Computed values

Formula, Case, Method, Substitutional energy [eV]
SrMg2I6, "Cl substituting for I (Cl_I) (next to 2 Mg and 1 Sr) in a sheet, 1 in 18", PET-OMAD-S (machine-learned potential), -0.88